* 4H-SiC (space group P63mc), Ti on C's site, 4H polytype, hexagonal (h) C site, charge +1, 1 unpaired electron, Ti relaxed off the site, like an interstitial beside a vacancy: HSE (remark: from a small supercell, whose images affect the defect strongly) smallest eigenvalue of the on-site force-constant matrix of Ti 20.5 eV/Å², on-site IFC of Ti (intermediate axis) 30.7 eV/Å², largest eigenvalue of the on-site force-constant matrix of Ti 30.9 eV/Å²